Computed values

C$_{10}$H$_{17}$NO$_3$ (P2$_1$)
functional: r2SCAN+rVV10
volume per atom: 7.9 Å³ per atom

PtPdBaO$_6$ (P312)
functional: DFT (r2SCAN)
abs(m$_{spin}$) on Pt (SOC): 0.41 μB
abs(m$_{spin}$) on O (SOC): 0.17 μB

Ga$_2$RhSc$_3$ (P4/mmm)
functional: DFT (r2SCAN)
NN Sc–Rh separation: 2.80 Å
NN Sc–Ga separation: 2.88 Å

Au$_2$Ca$_3$Si$_4$ (C2/m)
functional: DFT (r2SCAN)
elastic constant C$_{46}$: -8.1 GPa

Ru$_4$MoSc$_3$ (R$\bar{3}$m)
functional: DFT (r2SCAN)
average Bader charge of Sc: 1.51 e
average Bader charge of Mo: 0.61 e
average Bader charge of Ru: -1.28 e

TlAu$_3$Cs$_2$ (Pmma)
functional: DFT (r2SCAN)
V$_{zz}$(Tl): 23.9 ×10²¹ V/m²
η$_Q$(Tl): 0.03

AlCu$_6$Mg$_5$ (Immm)
functional: DFT (r2SCAN)
worst-axis resistivity scaling figure of merit ρ$_0$ × λ: 11.5 ×10⁻¹⁶ Ω m²

Hg$_3$Tl$_2$S$_4$ (C2/c)
functional: r2SCAN+rVV10
band-gap shift per unit pressure: -65.3 meV/GPa
calculated volume deformation potential of the band gap a$_V$: 1.68 eV
calculated rate of change of the minimum vertical gap with the natural logarithm of volume: 1.83 eV
B: 25.7 GPa

SnNi$_4$Ca$_2$Si (P$\bar{3}$m1)
functional: DFT (r2SCAN)
3d-projected local density of states at the Fermi level per eV per calcium atom: 0.23
3d-projected local density of states at the Fermi level per eV per nickel atom: 0.54
5s-projected local density of states at the Fermi level per eV per tin atom: 0.025
5p-projected local density of states at the Fermi level per eV per tin atom: 0.45
3p-projected local density of states at the Fermi level per eV per silicon atom: 0.41

Ta3Ge (I-4)
functional: DFT (r2SCAN)
V$_{zz}$(Ge): 6.52 ×10²¹ V/m²
η$_Q$(Ge): 0.24
abs(C$_Q$) for Ge: 30.9 MHz
highest pure quadrupole resonance frequency of germanium: 5.12 MHz

Ir$_2$Rh$_4$W (C2/m)
functional: hybrid DFT (HSE06)
calculated band gap: 0.00 eV

Mn$_2$CaAs$_2$ (I4/mmm)
functional: DFT (r2SCAN)
3d-projected electron count per Mn site in the occupied bands: 5.6
mean energy of the filled manganese 3d states measured from the valence band edge: -3.29 eV
4s-projected electron count per As site in the occupied bands: 1.8
mean energy of the filled arsenic 4s states measured from the valence band edge: -11.34 eV
4p-projected electron count per As site in the occupied bands: 4.5
mean energy of the filled arsenic 4p states measured from the valence band edge: -3.26 eV